DFT results

RuH₂(PF₃)₄* → RuH(PF₃)₄* + H* on Ru(0001) precovered with 5.7 CO/nm², 1.59 nm² cell | harmonic transition-state theory on RPBE//rev-vdW-DF2 (remark: it may split as it lands; may be too fast, as any rise to the separated fragments isn't counted; the reactant is unbound in this method, so this means little) | log10(k1/s⁻¹), forward step, T = 200 °C 11.6 | log10(k1/s⁻¹), forward step, T = 300 °C 11.8 | log10(k1/s⁻¹), forward step, T = 400 °C 12.0
Ir(CH₂CHCH₂)(CO)₃* fragmentation step giving Ir(CO)₃* + CH₂CHCH₂* on an Ir(100) slab | harmonic transition-state theory on optB88-vdW//rev-vdW-DF2 (remark: the same calculation in rev-vdW-DF2 missed its lab check on barriers; it probably has a faster way to split) | log10(k1/s⁻¹), forward step, T = 200 °C 9.2 | log10(k1/s⁻¹), forward step, T = 300 °C 10.0 | log10(k1/s⁻¹), forward step, T = 400 °C 10.5 | log10 of the reverse rate coefficient in s⁻¹ per surface site at 300 °C, for unit coverages of the reacting species 5.0 | log10 of the probability of reaction per surface impingement from the gas at 300 °C 0.0
reaction N2* → 2 N* on Al-terminated D023-ZrAl3(110) | harmonic transition-state theory on r2SCAN+rVV10//rev-vdW-DF2 (remark: the same calculation in rev-vdW-DF2 missed its lab check on barriers) | log10(k1/s⁻¹), forward step, T = 200 °C 10.3 | log10(k1/s⁻¹), forward step, T = 300 °C 10.8 | log10(k1/s⁻¹), forward step, T = 400 °C 11.2 | log10 of the reverse rate coefficient in s⁻¹ per surface site at 300 °C, for unit coverages of the reacting species -10.7 | log10 of the probability of reaction per surface impingement from the gas at 300 °C -0.7
Rh(CH₂CHCH₂)(CO)₂* fragmentation step giving Rh(CH₂CHCH₂)(CO)* + CO* on an Rh(100) slab | harmonic transition-state theory on r2SCAN+rVV10//rev-vdW-DF2 (remark: the same calculation in rev-vdW-DF2 missed its lab check on barriers; it probably has a faster way to split) | log10(k1/s⁻¹), forward step, T = 200 °C 12.2 | log10(k1/s⁻¹), forward step, T = 300 °C 12.5 | log10(k1/s⁻¹), forward step, T = 400 °C 12.6 | log10 of the reverse rate coefficient in s⁻¹ per surface site at 300 °C, for unit coverages of the reacting species 9.2 | log10 of the probability of reaction per surface impingement from the gas at 300 °C 0.0
conversion of adsorbed Hf(NH₃)F to adsorbed Hf(NH₂)(HF) on the Hf/N-terminated HfN(100) surface | harmonic transition-state theory on r2SCAN+rVV10//rev-vdW-DF2 (remark: the same calculation in rev-vdW-DF2 missed its lab check on barriers; probably too high; no saddle, and the path may rise further; a reactant or product has no intact minimum) | log10(k1/s⁻¹), forward step, T = 200 °C -9.6 | log10(k1/s⁻¹), forward step, T = 300 °C -5.3 | log10(k1/s⁻¹), forward step, T = 400 °C -2.2
the reaction SiICH2CHCH2* → SiCH2CHCH2* + I* on Ni/Si-terminated NiSi(010) (axes b < a < c) | harmonic transition-state theory on r2SCAN+rVV10//rev-vdW-DF2 (remark: the same calculation in rev-vdW-DF2 missed its lab check on barriers) | log10(k1/s⁻¹), forward step, T = 200 °C 10.6 | log10(k1/s⁻¹), forward step, T = 300 °C 10.9 | log10(k1/s⁻¹), forward step, T = 400 °C 11.1 | log10 of the reverse rate coefficient in s⁻¹ per surface site at 300 °C, for unit coverages of the reacting species 10.1
reaction Al(N(CH3)2)* → Al* + N(CH3)2* on Al/Cu-terminated θ-CuAl2(101) | harmonic transition-state theory on rev-vdW-DF2 (remark: this method missed its lab check on barriers) | log10(k1/s⁻¹), forward step, T = 200 °C 7.9 | log10(k1/s⁻¹), forward step, T = 300 °C 8.8 | log10(k1/s⁻¹), forward step, T = 400 °C 9.5 | log10 of the reverse rate coefficient in s⁻¹ per surface site at 300 °C, for unit coverages of the reacting species 8.5
reaction MoH2Cp2* → MoH2(cyclo[CCHCHCHCH])(Cp)* + H* on Mo(321) | harmonic transition-state theory on optB88-vdW//rev-vdW-DF2 (remark: the same calculation in rev-vdW-DF2 missed its lab check on barriers; an adsorbate's ring lies on the surface, and has nearly left its metal; it probably has a faster way to split) | log10(k1/s⁻¹), forward step, T = 200 °C 7.5 | log10(k1/s⁻¹), forward step, T = 300 °C 8.3 | log10(k1/s⁻¹), forward step, T = 400 °C 8.8 | log10 of the reverse rate coefficient in s⁻¹ per surface site at 300 °C, for unit coverages of the reacting species -3.6